the V3Si/Si(110) contact, with Al segregation was studied in r2SCAN meta-GGA, where its interface energy equals 0.76 J/m².
a Sc3InN(100)/KZnF3(100) stack was studied in r²SCAN+rVV10, where its shortest distance across equals 2.03 Å and its interface dipole equals 0.67 eV.
Within r²SCAN+rVV10 with HSE06 band edges, the InSe(0001) (P63/mmc)/LaNbO4(22-1) interface is found to have a valence offset (film less substrate) of 1.99 eV and a conduction offset (film less substrate) of -2.15 eV.
Pnma YCrO3(100) on F-43m InP(110) was studied in r²SCAN+rVV10 with HSE06 band edges, where its valence offset (film less substrate) equals -0.90 eV and its conduction offset (film less substrate) equals 2.16 eV.
Be impurity on the Ga site at the Pt(001)/GaN(0001) interface (impurity sheet density 1.42×10¹⁴ cm⁻²) was studied in r2SCAN meta-GGA (remark: a lone dopant may differ; an idealized interface; this method failed its lab check on Si and Ge), where its shift of the electron barrier (doped less clean) equals 0.07 eV.
Within a dielectric-dependent hybrid+SOC, a Ba0.5Ca0.5TiO3/YSc0.5In0.5O3 heterostructure on a (001) Ba0.5Ca0.5TiO3 substrate (remark: this method failed a lab check: barrier for electrons) is found to have an electron barrier from the first layer into the second of 2.849 eV.
Within HSE06+SOC, a Hg0.125Cd0.3125Mg0.5625S0.75Te0.25/InP heterostructure on a (110) InP substrate (remark: this method failed a lab check: barrier for electrons) is found to have an electron barrier from the first layer into the second of -0.093 eV.
Within r²SCAN+rVV10 with HSE06 band edges, Pa-3 PdSb2(100) on F-43m ScNiBi(100) (remark: this method failed a lab check: a barrier's change between two metals on one substrate) is found to have an electron barrier of 0.34 eV and a hole barrier of -0.13 eV.